At the PBEsol ΔSCF on r²SCAN+rVV10 geometries level, an O atom (bonded to C, and to Pt of the surface; accepting an H bond from O) of intact adsorbed acetylacetone (enol) on bare Pt(111) slab (adsorbed at an areal density of 0.94/nm²) (remark: its lab check passed, but had no case like this) shows an O 1s BE (vs. E_F, one-point calibration to experiment) of 530.42 eV.

At the r²SCAN level, a Zn atom (bonded to 4 O; 3.71 Å from the defect) at an O vacancy with one H 3.6 Å away (charge -1; as H on metal; the missing O was bonded to 2 In and 2 Zn; the metals nearest to the vacant site are In at 1.8 Å, In at 2.1 Å, Zn at 2.3 Å, Zn at 2.4 Å and In at 3.5 Å) in amorphous 1:1:4 indium-gallium-zinc oxide (remark: not checked against measurements; a learned potential made the glass; it may ionize in a larger cell; metals trap two of the electrons, and in HSE06 such forms are almost never as stable as charge +1; without the cell's charged background, about 0.2 eV higher per unit of positive charge; with the core hole its sign may differ) shows an initial-state Zn 1s binding energy relative to the average for zinc in the defect-free film of 0.01 eV and a Zn 1s binding energy shift without final-state effects, relative to the same atom in the absence of the defect of 0.17 eV.

At the HSE06 (relaxed in HSE06) level, interstitial N₂ in a-InGaZnO with In:Ga:Zn = 1:4:1 (remark: a learned potential made the glass; not checked against measurements; a lower hop is often missed; one hop doesn't show how mobile it is; the sites that gave a value needn't be typical) shows a standard deviation σ over sites neighbouring voids of the smallest energy barrier for N₂ to reach another site in one jump in the 0 charge state of 0.79 eV.

According to HSE06 on r²SCAN geometries, a Ga atom (neighbours O at 1.81, 1.86, 1.88 and 1.98 Å; nearest metal Ga at 2.78 Å; 2.11 Å from the defect) at an O vacancy (charge +2; the missing O was bonded to 1 In and 2 Ga; nearest metals Ga at 2.1 Å, Ga at 2.3 Å, In at 3.2 Å, In at 3.4 Å and Ga at 3.5 Å) in amorphous 1:2:1 indium-gallium-zinc oxide (remark: such values missed their lab check; a learned potential made the glass; the structure isn't a minimum in HSE06; includes a lasting rearrangement of the glass) has a ⁷¹Ga quadrupole coupling constant (C_Q) of 34.0 MHz and an EFG asymmetry parameter η of 0.25.